Computed values

formula, symmetry, case, functional, remark, result, experiment
bare W(110), -, "reaction HfCp(NMe2)3 → Hf(C5H5)(NMe2)2* + NMe2* (HfCp(NMe2)3 = (cyclopentadienyl)tris(dimethylamido)hafnium) at a full inhibitor layer of trimethoxy(phenyl)silane (bound by SiPh(OMe)3 → SiC9H13O3* + ½ H2; 1.3 per nm²), 1.48 nm² cell, gas at 10 Pa", transition-state theory on optB88-vdW//r2SCAN+rVV10, "not checked against measurements; from a constrained structure, not a true saddle; with estimated vibrations", log10 of the rate constant from the adsorbed state in s⁻¹ at 250 °C -26.6, -
"N2H4* on NH-precovered Rh(111), 7.9 NH nm⁻²", -, lateral cell area: 1.01 nm², optB88-vdW//rev-vdW-DF2, "the same calculation in rev-vdW-DF2 missed its lab check on clean surfaces; the layer rearranges into a higher form than its reference, and a lower one may exist", adsorption energy E_ads (negative = bound) -0.54 eV; coverage-induced change in adsorption energy from the clean surface (positive if weaker) 0.98 eV, -
RuAl, Pm-3m, "in shear on (110) along [1-11], other stresses relaxed", DFT-r2SCAN, past the first instability in r2SCAN, interatomic distance of the Ru-Ru neighbours stretched most by the load at 21% strain in shear 3.315 angstrom; interatomic distance of the Ru-Ru neighbours stretched most by the load at 24.5% strain in shear 3.373 angstrom; interatomic distance of the Ru-Ru neighbours stretched most by the load at 28% strain in shear 3.435 angstrom, -
O-vacancy defect near the interface of an amorphous HfO2 film on amorphous InGaZnO4, -, "distance to interface 1 = 2.4 Å, in a-InGaZnO4, nearest neighbors 1 × Ga, 2 × In, 1 × Zn", DFT-HSE06, one site in one model; a metastable level; the glass itself may hold the carrier; includes a wider rearrangement of the stack; this method missed its lab check, (+1/0) charge transition level above the VBM of amorphous InGaZnO4 2.39 eV; depth of the (+1/0) defect level below the conduction band edge of amorphous InGaZnO4 0.24 eV; (+1/0) charge transition level above the VBM of amorphous HfO2 2.13 eV; depth of the (+1/0) defect level below the conduction band edge of amorphous HfO2 3.42 eV, -
gas-phase dissociation InCl2(OMe) → InCl2 + OCH3, -, -, r2SCAN-D4//ωB97X-D3(BJ), not checked against measurements, bond dissociation energy at 0 K 2.63 eV, -
free pair of neutral carbon and selenium atoms, -, "lowest electronic state found, relative to the separated-atom limit", scalar-relativistic r2SCAN, not checked against measurements, E_int at R = 0.9 Å 56.56 eV; E_int at R = 1 Å 31.70 eV; E_int at R = 1.1 Å 15.75 eV; E_int at R = 1.2 Å 5.832 eV; E_int at R = 1.3 Å -0.110 eV; E_int at R = 1.4 Å -3.496 eV, -
amorphous indium zinc oxide with an atomic In:Zn ratio of 1:3, -, "Zn atom (bonded to 3 O; to 4 O without the defect; 1.34 Å from the defect) at an O vacancy holding one H (charge -1; as H on metal; the missing O was bonded to 4 Zn; nearest metals Zn at 1.3 Å, Zn at 1.7 Å, Zn at 1.7 Å, Zn at 2.8 Å and In at 3.3 Å)", DFT-r2SCAN, "not checked against measurements; a learned potential made the glass; it may ionize in a larger cell; metals trap two of the electrons, and in HSE06 such forms are almost never as stable as charge +1; includes a lasting rearrangement of the glass; without the cell's charged background, about 0.2 eV higher per unit of positive charge; with the core hole its sign may differ", initial-state Zn 1s core-level shift (CLS) from the mean Zn binding energy in the defect-free film 0.65 eV; initial-state Zn 1s core-level shift (CLS) from the same atom's binding energy in the pristine structure 0.67 eV, -
4H-SiC, -, "complex formed by O substituting for C and a Si vacancy defect, 4H polytype, charge 0, spin 1, on the hexagonal site of C and the quasi-cubic site of Si, about Cs symmetry, nucleus: Si with 4 C at 1.82 to 1.90 Å, 1.82 Å from the atom with the most spin, mean of 2 alike, the lower in isotropic coupling's size of 2 such", PBEsol on HSE06 geometries, the isotropic part lacks core polarization, ²⁹Si a_iso 8.59 MHz; ²⁹Si dipolar hyperfine coupling T (A∥ = a_iso + 2T) -0.37 MHz, -
amorphous SiO2 of low density, -, "one N2 molecule, at one cell's lowest site, centred 3.26 Å from the nearest atom of the undisturbed glass, closest contact N to O 3.26 Å, at rest", r2SCAN+rVV10, the glass is a bond-switching model, QTAIM charge of the molecule 0.00 e; internuclear distance of the molecule's bond 1.112 angstrom; largest atomic displacement u_max (glass atoms only) 0.01 angstrom; energy cost of deforming the glass 0.00 eV, -
La⁻ production from gas-phase LaS by electron attachment with S atom loss, -, -, PBE0-D3(BJ)//ωB97X-D3(BJ), not checked against measurements; an atom's spin-orbit lowering may be too small, thermochemical threshold at 0 K 5.36 eV, -
single Rh vacancy on Si-terminated RhSi(001) (MnP type), -, "unreconstructed surface, lowest-energy termination", RPBE + transition-state theory with r2SCAN vibrations, the same calculation in r2SCAN missed its lab check on pure metals' adatoms; a lower path may exist; may depend on the cell's size; this ideal face wouldn't be stable in equilibrium, base-10 logarithm of the defect diffusion coefficient (cm²/s) parallel to [010] at 300 °C -10.2, -
Ru(PF3) on Ru(0001) with 9.8 preadsorbed O atoms per nm², -, lateral cell area: 1.02 nm², r2SCAN+rVV10//rev-vdW-DF2, the same calculation in rev-vdW-DF2 missed its lab check on clean surfaces; a bond is so stretched that an adsorbate may be little more than its pieces; a ligand is bound by another atom than usual, coverage-induced change in adsorption energy from the clean surface (positive if weaker) 1.06 eV, -
amorphous In-Ga-Zn oxide (In:Ga:Zn = 4:2:3), -, "O atom (bonded to 2 In and 2 Ga at 1.84 to 2.43 Å), defect-free, quenched sample 5", r2SCAN with semicore states, such values missed their lab check; a learned potential made the glass, ¹⁷O quadrupole coupling constant (C_Q) -2.59 MHz, -
BN, "F-43m, No. 216", "W substituting for B, defect density 1e20 cm-3, +1 charge state, 2 unpaired spins, electron-phonon scattering not included", HSE06 (partly with r2SCAN force constants) + T-matrix and Boltzmann transport, "the same calculation in r2SCAN missed its lab check on dopants that give free carriers; the defect's scattering is probably a little low; leaves out scattering by the defect's spin or reorientation; from a small supercell, whose images affect the defect strongly", "κL (300 K, boundary MFP 20 nm) 57.5 W/(m·K); κL (300 K, boundary MFP 100 nm) 141 W/(m·K); κL (300 K, boundary MFP 1000 nm) 237 W/(m·K)", -
low-density a-InGaZnO4 model with ρ = 5.24 g·cm⁻³, -, "24 Ga atoms, quenched structure 2, no defects", HSE06 on r2SCAN geometries, such values missed their lab check; a learned potential made the glass, ⁷¹Ga C_Q magnitude averaged over all sites 17.2 MHz; average magnitude of C_Q(⁷¹Ga) for the 20 Ga atoms bonded to 4 O 17.4 MHz; average magnitude of C_Q(⁷¹Ga) for the 4 Ga atoms bonded to 5 O 15.9 MHz, -
gas-phase dissociation Si(nPr)Cl2 → SiCl2 + nPr, -, -, PBE0-D3(BJ)//ωB97X-D3(BJ), not checked against measurements, bond dissociation energy at 0 K 2.03 eV, -
splitting of SiFCH3* into CH3* and SiF* on the tetragonal WSi2(112) surface with silicon as the outermost layer, -, -, optB88-vdW//rev-vdW-DF2, not checked against measurements; the surface itself rearranges, reaction energy with each species adsorbed separately 0.02 eV, -
gas-phase dissociation TiCp2Cl2 → TiCp2Cl + Cl, -, -, r2SCAN-D4//ωB97X-D3(BJ), not checked against measurements, bond dissociation energy at 0 K 3.32 eV, -
CuCl⁻ formation by gas-phase elimination of atomic H from CuHCl⁻, -, -, ωB97M-V//ωB97X-D3(BJ), not checked against measurements; the double hybrid and the other functionals disagree, D(0 K) 3.61 eV, -
zinc-blende CuCl, F-43m, -, RPBE//rev-vdW-DF2, has imaginary modes; on a k-mesh that can miss the band edges, calculated VBM–CBM gap 0.7 eV, "band gap = 3.43 eV (zincblende, direct, Gamma6-Gamma7)"
beta-Ga2O3, -, "complex formed by Li substituting for Ga and H at an interstitial site, lowest-energy structure taken separately for each charge", DFT-HSE06, not checked against measurements, "relaxation volume for q = -1, EF at the VBM 1.6 Å³; relaxation volume at charge -1, Fermi level at the bottom of the conduction band -5.8 Å³; biaxial strain coefficient of the formation energy ((001) plane, tensile strain positive) in charge state -1, Fermi energy at the valence-band maximum -41 meV/%; strain derivative of the defect formation energy under uniaxial tension along [100], charge state -1, Fermi level at the VBM -29 meV/%", -
diamond cubic Si, Fd-3m, "interstitial Os, charge 0, spin 1, about Td symmetry, nucleus: Si with 4 Si at 2.36 Å, 6.08 Å from the atom with the most spin, mean of 24 alike", DFT-HSE06, the isotropic part lacks core polarization, ²⁹Si a_iso -1.34 MHz; ²⁹Si dipolar hyperfine coupling T (A∥ = a_iso + 2T) -0.30 MHz, -
"aqueous cleavage of the Si-O bond of SiF-O at a corner of the cage Si4O6, whose other corners bear H (a cluster model of SiO2) by F⁻", -, "extra explicit waters: 3, etchant: 1 M, mechanism: associative, path: alternative to the lowest found", ωB97M-V/C-PCM//B3LYP-D4, this method missed its lab check, Gibbs free energy barrier at 25 °C (largest rise from the reactants or any preceding minimum) 46.3 kJ mol⁻¹, -
"Si0.5Ge0.5(100), with OH on each dimer's Si and H on its Ge, on alternate sides of the row", -, "O atom (in OH; bonded to H, and to Si of the surface) of reacted H2O2 (split into O (on Si), OH (on Si) and H2O (with OH from the slab, with no bond to the surface)), coverage 0.82 per nm²", r2SCAN ΔSCF on r2SCAN+rVV10 geometries, not checked against measurements; one random arrangement of the alloy; other products may be lower, O 1s XPS chemical shift vs. O bonded to both H and O in the free H2O2 molecule -4.24 eV; initial-state part of the O 1s shift (relative to O bonded to H and O in gaseous H2O2) -1.51 eV; final-state (screening) part of the O 1s shift (relative to O bonded to H and O in gaseous H2O2) -2.73 eV, -